First-principles data

Calculations on a bilayer of α-In2Se3-type In2S3 (fourfold side down) on α-In2Se3-type In2S3 (fourfold side up) midway between AcBbA BcCaB and AcBbA CaAbC stacking (-2% equibiaxial strain, bottom-up stacking notation, uppercase anions) with DFT-LDA (remark: not checked against measurements; a layer's own planes slip at some shifts, so it may keep its form only by symmetry) yield an E_rel w.r.t. AcBbA BcCaB stacking of 17.33 meV per unit cell and a distance from the top atomic plane of the lower layer to the bottom atomic plane of the upper layer of 3.005 Å.